crystal & space group & case & theory & remark & result & measured \\
\hline
(1 0 0)-oriented CuTiGe surface & Cmcm & 7.5 Å film & PET-MAD-S 1.6 (machine-learned potential) & - & specific surface energy 1.9 J m-2 & - \\
HfTiSe$_4$ & P$\bar{3}$m1 & neutral native hafnium interstitial, 24-atom cell & rev-vdW-DF2 & - & DOS within ~0.4 eV of E$_F$ 0.414 states/eV per atom & - \\
argutite (GeO$_2$) & - & neutral missing germanium atom, 24-atom cell & GGA-PBE & - & total spin magnetic moment of the cell 3.942 Bohr magnetons; maximum local spin moment 0.507 Bohr magnetons & - \\
TaVH & Cm & - & SevenNet-l3i5 (machine-learned potential) & - & incompressibility 174 GPa & - \\
BaSrO2 & P4/mmm & - & GGA-PBE & - & hole effective mass (harmonic mean over directions) 0.937 m₀; highest Gamma-point phonon wavenumber of the calculated cell 277.9 cm^-1 & - \\
TiNbC & P3m1 & - & GGA-PBEsol & - & DOS within ~0.2 eV of E$_F$ 0.967 states/eV per atom; ⟨v$_F$⟩ 2.631 10⁵ m/s & - \\
Al$_3$PAs$_2$ & Cm & neutral native phosphorus interstitial, 36-atom cell, from the pure elements & PBE+D3 & doubtful: it includes the strain energy of another functional's geometry & formation energy E$_f$ 2.8 eV & - \\
NbMo & Cmmm & - & WC & - & DOS within ~0.2 eV of E$_F$ 0.639 states/eV per atom; ⟨v$_F$⟩ 7.498 10⁵ m/s & - \\
Li$_2$Zn$_2$PAs & R3m & silicon dopant on a phosphorus site, under +1.2% of biaxial strain in the (0001) plane ({111} on the underlying cubic axes), 1 in 4 & GGA-PBE & - & ΔE$_{sub}$ 1.6 eV & - \\
Mo$_3$IrCuAl$_3$ & P3m1 & neutral copper-on-aluminum antisite defect (next to 3 Al, 3 Cu, 1 Ir and 4 Mo), 32-atom cell, from the pure elements & LDA & doubtful: it includes the strain energy of another functional's geometry & formation energy E$_f$ 1.0 eV & - \\
NiAgCu2Al2 & P4mm & (110) surface, 4.3 Å film & GGA-PBE & - & work function Φ 4.6 eV & - \\
(1 1 0)-oriented rock-salt MgO surface & - & 8.9 Å film & r²SCAN & - & valence band maximum below the vacuum level 4.8 eV & MgO (Fm-3m): ionisation energy = 9.1 eV (UPS) \\
Lu$_2$IrAgBi$_2$ & R3m & neutral missing iridium atom, 24-atom cell, from the pure elements & r²SCAN+rVV10 & doubtful: it includes the strain energy of another functional's geometry & formation energy E$_f$ 1.5 eV & - \\
(0 1 0)-oriented CoNiSi$_2$ surface & Pmn2$_1$ & 10.4 Å film & LDA & - & specific surface energy 3.2 J m-2 & - \\
AuCu$_2$Sn$_3$ & P$\bar{1}$ & neutral interstitial nitrogen atom, 24-atom cell, from the pure elements & r²SCAN & doubtful: it includes the strain energy of another functional's geometry & formation energy E$_f$ 2.4 eV & - \\
(0 1 0)-oriented double perovskite MgLa$_2$TiO$_6$ surface & - & 5.6 Å film & MACE-MPA-0 (machine-learned potential) & - & specific surface energy 1.0 J m-2 & - \\
Sc$_2$InAlN$_4$ & R$\bar{3}$m & - & GGA-PBEsol & - & minimum optical phonon frequency ω$_{min}$ at the Γ point (imaginary modes negative) 118.0 cm^-1 & - \\
LiCu$_3$ & I4/mmm & - & PW91 & - & DOS within ~0.4 eV of E$_F$ 0.323 states/eV per atom & - \\
As & Cmce & sheet, 5 layers & r²SCAN+D3(BJ) & - & E$_{vac}$ − E$_{CBM}$ 4.2 eV & - \\
SiGe & P3m1 & neutral interstitial hydrogen atom, 32-atom cell, Ge-rich & optB86b-vdW & doubtful: it includes the strain energy of another functional's geometry & formation energy E$_f$ 1.7 eV & - \\
Janus SnSSe & - & nanosheet, 2 layers & HSE & doubtful & valence band maximum below the vacuum level 6.9 eV & - \\
Mg$_4$SeTe$_3$ & Cm & neutral interstitial copper atom, 32-atom cell & GGA-PBE & - & largest displacement of a host atom 0.439 angstrom & - \\
C & Fd-3m & - & PBE0@PBE & - & theoretical smallest direct gap 7.589 eV & smallest direct gap = 7.02 eV (diamond, single crystal, 295 K, type IIb, optical) \\
HfZrO$_4$ & P$\bar{4}$m2 & neutral missing oxygen atom (next to 2 Zr), 24-atom cell & HSE06@PBE & - & theoretical maximum bandgap in the neighbourhood of the Fermi energy 3.701 eV; theoretical E$_{LUMO}$ − E$_{HOMO}$ 2.070 eV & - \\